First-principles data

According to rVV10, substitutional arsenic on the tellurium site (site 2 of 3) in molybdenum ditelluride (P6̄m2, #187) (x_As = 4.17%) (remark: doubtful: the moment doesn't fit the electron count, so bands are partly filled on this k-mesh) has a net spin moment of the cell of 0.778 μB and a largest spin moment on one atom of 0.115 μB.
At the r²SCAN level, substitutional tin on the lead site in AgPb₂ClBr₄ (C2/m, #12) (1 out of 6) shows a substitution energy of 0.8 eV.
According to r²SCAN, PtAu₂ (P3̄m1, #164) has a density of states within about 0.2 eV of the Fermi level of 0.397 states/eV per atom and a mean Fermi velocity of 8.596 10⁵ m/s.
According to GGA-PBEsol, Fe₄PdNi₅ (Pmmm, #47) has a longitudinal speed of sound in a polycrystal of 6.039 km/s, a transverse speed of sound in a polycrystal of 3.180 km/s and an elastic Debye temperature of 472.9 K.
According to r2SCAN+rVV10, Fe₇Co (R3̄m, #166) has a density of states within about 0.4 eV of the Fermi level of 0.610 states/eV per atom, a spin polarisation near the Fermi level of -52.18 % and a largest spin moment on one atom of 2.861 μB.
At the GGA-PBEsol level, Sc₃MnN (R3̄c, #167) shows a formation energy of -0.7 eV per atom.
According to OFR2, substitutional zinc on the platinum site (next to 2 Pt, 4 Si, 4 Ti and 2 Zr) in ZrTiPt₂Si₂ (Pmc2₁, #26) (1 out of 8) (remark: doubtful: it includes the strain energy of another functional's geometry) has a substitution energy of 2.0 eV.
At the GGA-PBEsol level, the (101) face of Cr₂CoB₂ (P4/mbm, #127) (9.1 Å slab) (remark: doubtful) shows a theoretical band gap of 0.0 eV.